crystal, symmetry, case, theory, calculated energy of the lowest unoccupied state relative to the highest occupied state [eV]
SnSi13, "Imm2, orthorhombic", "neutral Sn self-interstitial (Sn_i), 28 atoms/cell", PBEsol, 0.000
Hg7STe6, "I-4m2, tetragonal", "Hg-site Sb (Sb_Hg) (site 4 of 4), on 1 of 14 sublattice sites", SCAN+rVV10, 0.000